Calculated properties

Crystal & Case & Method & Remark & Result \\
\hline
Al5 cluster on Mo(110) & most favorable adsorption geometry found, cluster unreacted with the surface & RPBE & the same calculation in r2SCAN+rVV10 missed its lab check & binding energy per atom against isolated adatoms (positive if bound) 0.29 eV; energy to detach one atom as an isolated adatom 0.31 eV; energy per atom relative to the bulk metal -0.67 eV; binding energy per atom against free atoms (positive if bound) 3.82 eV; energy to split into adsorbed clusters of 3 and 2 atoms 0.46 eV \\
Cu2/(OH + H)/Si(100)-(2×1) (one pair on each dimer, all OH on the same side of the row) & most favorable adsorption geometry found, cluster unreacted with the surface & DFT (PBEsol) & the same calculation in r2SCAN+rVV10 missed its lab check; an atom lies within the surface; includes the cost of raising sunken adatoms to the surface & binding energy per atom against isolated adatoms (positive if bound) 0.06 eV; energy to detach one atom as an isolated adatom 0.12 eV \\
Ag6 cluster on Ti(0001) & most favorable adsorption geometry found, cluster unreacted with the surface & r²SCAN+rVV10 & this method missed its lab check; a larger cell may hold a lower, longer shape; the slab's magnetism may be an artefact & binding energy per atom against isolated adatoms (positive if bound) 0.24 eV; energy to detach one atom as an isolated adatom 0.34 eV; energy per atom relative to the bulk metal -0.09 eV; binding energy per atom against free atoms (positive if bound) 3.26 eV; energy to split into adsorbed clusters of 4 and 2 atoms 0.46 eV; energy to split into adsorbed clusters of 3 and 3 atoms 0.48 eV \\
a 3-atom In cluster on hydroxylated α-Al2O3(0001), with 15.3 bridging OH per nm² & lowest form found, unreacted with the surface & rev-vdW-DF2 & the same calculation in r2SCAN+rVV10 missed its lab check & binding energy per atom against isolated adatoms (positive if bound) 0.49 eV; energy to detach one atom as an isolated adatom 0.87 eV; binding energy per atom against free atoms (positive if bound) 1.37 eV \\
Bi2 cluster on W(110) & most favorable adsorption geometry found, cluster unreacted with the surface & r²SCAN+rVV10 & this method missed its lab check & binding energy per atom against isolated adatoms (positive if bound) -0.06 eV; energy to detach one atom as an isolated adatom -0.12 eV; binding energy per atom against free atoms (positive if bound) 4.38 eV \\
Rh_3 cluster on the clean TiN(100) surface & most favorable adsorption geometry found, cluster unreacted with the surface & DFT (PBEsol) & the same calculation in r2SCAN+rVV10 missed its lab check & binding energy per atom against isolated adatoms (positive if bound) 0.54 eV; energy to detach one atom as an isolated adatom 0.89 eV; energy per atom relative to the bulk metal 1.61 eV; binding energy per atom against free atoms (positive if bound) 5.07 eV \\
Ir_2 on α-cristobalite SiO$_{2}$(101) with 4.9 F/nm² & most favorable adsorption geometry found, cluster unreacted with the surface & HSE06+D3(BJ)//r²SCAN+rVV10 & the same calculation in r2SCAN+rVV10 missed its lab check; an atom lies within the surface; rests on an intact structure that is metastable against reacting with the surface & binding energy per atom against isolated adatoms (positive if bound) 1.55 eV; energy to detach one atom as an isolated adatom 3.11 eV \\
Ag_2 cluster on the clean InP(110) surface & most favorable adsorption geometry found, cluster unreacted with the surface & DFT (PBEsol) & the same calculation in r2SCAN+rVV10 missed its lab check & binding energy per atom against isolated adatoms (positive if bound) 0.50 eV; energy to detach one atom as an isolated adatom 0.99 eV; energy per atom relative to the bulk metal 0.64 eV; binding energy per atom against free atoms (positive if bound) 2.45 eV \\
a 4-atom Nb cluster on monolayer WSe2 & lowest form found, unreacted with the surface & rev-vdW-DF2 & the same calculation in r2SCAN+rVV10 missed its lab check & binding energy per atom against isolated adatoms (positive if bound) 2.45 eV; energy to detach one atom as an isolated adatom 3.48 eV; energy per atom relative to the bulk metal 2.90 eV; energy to split into adsorbed clusters of 2 and 2 atoms 4.32 eV \\
Ta_6 cluster on the clean TiC(100) surface & most favorable adsorption geometry found, cluster unreacted with the surface & r²SCAN+rVV10 & this method missed its lab check; a larger cell may hold a lower, longer shape; the program warned about an electronic state & binding energy per atom against isolated adatoms (positive if bound) 1.13 eV; energy per atom relative to the bulk metal 1.48 eV; binding energy per atom against free atoms (positive if bound) 6.83 eV; energy to split into adsorbed clusters of 4 and 2 atoms 2.19 eV \\
a 2-atom Ta cluster on monolayer 1T-HfS2 & lowest form found, unreacted with the surface & rev-vdW-DF2 & the same calculation in r2SCAN+rVV10 missed its lab check; rests on an intact structure that is metastable against reacting with the surface & binding energy per atom against isolated adatoms (positive if bound) -0.42 eV; energy to detach one atom as an isolated adatom -0.84 eV; energy per atom relative to the bulk metal 3.20 eV; binding energy per atom against free atoms (positive if bound) 5.05 eV \\
Ir_3 cluster on the clean W-terminated WC(0001) surface & most favorable adsorption geometry found, cluster unreacted with the surface & DFT (PBEsol) & the same calculation in r2SCAN+rVV10 missed its lab check & binding energy per atom against isolated adatoms (positive if bound) 0.21 eV; energy to detach one atom as an isolated adatom 0.59 eV; energy per atom relative to the bulk metal 0.06 eV; binding energy per atom against free atoms (positive if bound) 8.32 eV \\